First-principles data

ZnBeS2 [P3m1] was studied in r²SCAN, where its shortest Be–S bond length equals 2.10 Å and its shortest Zn–S bond length equals 2.28 Å.
hexagonal SnAlV4C2 [P-6m2, #187] was studied in r²SCAN, where its DOS at the Fermi level equals 0.51 per eV per atom.